DFT results

LiMgBi in #63 by PET-OMAD-S (machine-learned potential) (remark: doubtful: it includes the strain energy of another functional's geometry) → E_f -0.1 eV/atom
LiBa₂AgAs₂ in #187 by N12 → E_f -0.7 eV/atom
Ti₅ZnGa₂ in #139 by BEEF-vdW (remark: doubtful: it includes the strain energy of another functional's geometry) → E_f -0.3 eV/atom
Pb₄HgS₄Te in #87 by r2SCAN → E_f -0.5 eV/atom
Al₂GaP₂As in #107 by r2SCAN → E_f -0.2 eV/atom
Ti₄MnAu₃ in #123 by LDA (remark: doubtful) → E_f -0.4 eV/atom
K₅HBr₄ in #166 by LAK (remark: doubtful: it includes the strain energy of another functional's geometry) → E_f -1.7 eV/atom
Co3Pt2Si5 in C2/m by MACE-MPA-0 (machine-learned potential) → E_f -0.3 eV/atom
Tl₂NaSbO₄ in #82 by r2SCAN (remark: doubtful: it relaxed to a cell whose proportions differ from the given one's by over 8%) → E_f -1.2 eV/atom
Fr₈HfZrTe₈ in #38 by r2SCAN → E_f -1.2 eV/atom
Ga2TeS in P4/mmm by PBEsol → E_f -0.3 eV/atom
B1 MgS by HSE06 (remark: doubtful: it includes the strain energy of another functional's geometry) → E_f -1.6 eV/atom; vs measured: formation enthalpy -346 kJ/mol, or -1.793 eV/atom (298.15 K)